DFT results

crystal; system; functional; remark; result
Si0.5Ge0.5(100), with OH on each dimer's Si and H on its Ge, on alternate sides of the row; etch step (*Ge)2(*GeH)Si(OH) + HF(g) → (*Ge)2(*GeH)SiF + H2O(g) (HF replacing OH), at the Si that starts bonded to O at 1.66, Ge at 2.39, Ge at 2.39 and Ge at 2.46 Å, whose 1.66 Å bond breaks, 1.22 nm² cell; transition-state theory on rev-vdW-DF2//r2SCAN+rVV10; "r2SCAN+rVV10 missed its lab check on barriers; one random arrangement of the alloy"; "log10 of the rate of crossing the barrier in s⁻¹ (from the gas at 1 Torr, per free site, 250 °C) -1.8; log10 of the rate of crossing the barrier in s⁻¹ (from the gas at 1 Torr, per free site, 600 °C) -0.2; log10 of the rate constant of crossing the barrier in s⁻¹ (from the adsorbed state, 25 °C) -5.0; log10 of the rate constant of crossing the barrier in s⁻¹ (from the adsorbed state, 250 °C) 2.4; log10 of the rate constant of crossing the barrier in s⁻¹ (from the adsorbed state, 600 °C) 6.3"
Cl-terminated Si(001)-(2×1) under +1.5% in-plane strain; "reaction SiH4(g) + Cl* → H* + SiH3Cl(g) (exchange with a surface group; the two bonds swap partners) at a surface Si atom, 2.44 nm² cell"; transition-state theory on ωB97M-V//r2SCAN+rVV10; not checked against measurements; "log10 of the rate of crossing the barrier in s⁻¹ (from the gas at 1 Torr, per free site, 400 °C) -8.3; log10 of the rate of crossing the barrier in s⁻¹ (from the gas at 1 Torr, per free site, 600 °C) -5.7; log10 of the rate of crossing the barrier in s⁻¹ (from the gas at 1 Torr, per free site, 800 °C) -4.0; log10 of the rate of crossing the barrier in s⁻¹ (from the gas at 1 Torr, per free site, 1000 °C) -2.8"
HfF4(100) carrying one additional HfF4 formula unit; ligand transfer F* + SiHCl(CH3)2 → Cl* + SiHF(CH3)2, which hands Cl to the added Hf atom (originally bonded to 6 F), 1.52 nm² cell; transition-state theory on RPBE//r2SCAN+rVV10; r2SCAN+rVV10 missed its lab check on barriers; "log10 of the rate of crossing the barrier in s⁻¹ (from the gas at 1 Torr, per free site, 150 °C) -9.9; log10 of the rate of crossing the barrier in s⁻¹ (from the gas at 1 Torr, per free site, 250 °C) -8.0; log10 of the rate of crossing the barrier in s⁻¹ (from the gas at 1 Torr, per free site, 350 °C) -6.6"
fluorinated monoclinic HfO2(-111), with 18.3 F per nm²; "ligand transfer F* + SiCl4 → Cl* + SiFCl3, which hands Cl to a top Hf atom (originally bonded to 5 F and 3 O; already with 1 Cl in place of as many F), 1.31 nm² cell"; transition-state theory on HSE06-D3(BJ)//r2SCAN+rVV10; "r2SCAN+rVV10 missed its lab check on barriers; a higher saddle may lie on the way; the products lie above the transition state; the starting surface has a lower form; the surface is metastable, as it has a lower form"; "log10 of the rate of crossing the barrier in s⁻¹ (from the gas at 1 Torr, per free site, 150 °C) -8.4; log10 of the rate of crossing the barrier in s⁻¹ (from the gas at 1 Torr, per free site, 250 °C) -6.8; log10 of the rate of crossing the barrier in s⁻¹ (from the gas at 1 Torr, per free site, 350 °C) -5.6; log10 of the rate constant of crossing the barrier in s⁻¹ (from the adsorbed state, 150 °C) -3.9; log10 of the rate constant of crossing the barrier in s⁻¹ (from the adsorbed state, 250 °C) -1.1; log10 of the rate constant of crossing the barrier in s⁻¹ (from the adsorbed state, 350 °C) 0.8"